hexagonal WS2(0001) on orthorhombic LaGaO3(110)
functional: r²SCAN+rVV10 with HSE06 band edges
valence offset (film less substrate): 1.61 eV
conduction offset (film less substrate): -2.39 eV

rhombohedral Ga2O3(01-12) on rhombohedral Al2O3(01-12), lattice match 2
functional: HSE06 hybrid DFT
remark: this method missed its lab check
valence offset (film less substrate): 0.28 eV
conduction offset (film less substrate): -3.28 eV
measured: the interface of Ga2O3 with Al2O3: conduction band offset = 1.65 eV (Al2O3's edge is the higher, film on (-201) Ga2O3, XPS); the interface of Ga2O3 with Al2O3 (γ): valence band offset = 0.74 eV (Ga2O3's edge is the higher, film, γ-Al2O3 on β-Ga2O3, XPS)

trigonal CaCd2Sb2(0001) on tetragonal Pb2ZrTiO6(110) [perovskite (100)]
functional: r²SCAN+rVV10 with HSE06 band edges
valence offset (film less substrate): 2.56 eV

P-4m2 Si3Ge(110) [diamond structure (100)] on I-42m Cu2HgGeS4(001)
functional: r²SCAN+rVV10 with HSE06 band edges
valence offset (film less substrate): 0.52 eV
conduction offset (film less substrate): 0.27 eV

P4/nmm SrHCl(001) on F-43m AlSb(100)
functional: r²SCAN+rVV10 with HSE06 band edges
valence offset (film less substrate): -2.25 eV
conduction offset (film less substrate): 1.24 eV

tetragonal PbTiO3(100) on tetragonal MgF2(110)
functional: r²SCAN+rVV10 with HSE06 band edges
valence offset (film less substrate): 4.38 eV
conduction offset (film less substrate): -2.39 eV

P21/c ZrO2(110) on R-3c Ba3W2O9(11-20)
functional: r²SCAN+rVV10 with HSE06 band edges
valence offset (film less substrate): 0.13 eV
conduction offset (film less substrate): 0.41 eV

ReO3-type ScF3(110) on tetragonal InGaP2(100) [zincblende (110)]
functional: r²SCAN+rVV10 with HSE06 band edges
valence offset (film less substrate): -5.69 eV
conduction offset (film less substrate): 1.33 eV